| formula | space group | case | measured | method | remark | result |
|---|---|---|---|---|---|---|
| Sc3In2GaN6 | P3m1 | - | - | PBEsol | doubtful | mean electronic relative permittivity 7.230 |
| NiPdSeTe | P3m1 | (11-20) surface plane, 5.9-Å-thick slab | - | PBE | - | work function 4.7 eV |
| In4Se3S | P3m1 | neutral v_Se (site 2 of 3), 32-atom simulation cell, with respect to the elemental phases | - | PET-OMat-S (machine-learned potential) | doubtful: it includes the strain energy of another functional's geometry | defect formation energy 2.0 eV |
| Ga2AlScN4 | R3m | neutral v_Ga (site 2 of 2), 32-atom simulation cell, +0.8% equibiaxial strain parallel to (0001) | - | HSE06 | doubtful | net spin moment of the cell 2.997 μB |
| MoWS4 | C2/m | sheet, 2 layers | - | SevenNet-0+D3(BJ) (machine-learned potential) | - | cleavage energy 0.5 J/m2 |
| rock-salt tantalum carbide | Fm-3m | (001) surface plane, 6.7-Å-thick slab | TaC (phase not stated): mean surface energy = 1.29 J/m² (1373 K) | PET-OMAD-S (machine-learned potential) | - | surface energy 1.7 J/m2 |
| Al2EuSi2 | P-3m1 | (11-20) surface plane, 4.2-Å-thick slab | - | PBE | - | net moment 1.4 μB/atom |
| SnHfS2Se2 | Pm | neutral Se_S (next to 1 Hf and 2 Sn), 24-atom simulation cell, with respect to the elemental phases | - | PBE | doubtful: it includes the strain energy of another functional's geometry | defect formation energy 0.2 eV |
| SnSi2Ge3 | Pmn21 | (100) surface, 4.0 Å film, hydrogen-capped | - | r2SCAN | - | computed smallest direct gap 2.281 eV |
| MgZnCl4 | C2/m | - | - | LDA | doubtful: it includes the strain energy of another functional's geometry | energy of formation -1.7 eV/atom |
| NbCrC2 | P-6m2 | (11-20) surface plane, 5.8-Å-thick slab | - | r2SCAN | doubtful | density of states within about 0.2 eV of the Fermi level 0.822 states/eV per atom |
| Al4ThC4 | I4/m | neutral v_C, supercell of 27 atoms | - | PBEsol | - | density of states within about 0.4 eV of the Fermi level 0.169 states/eV per atom |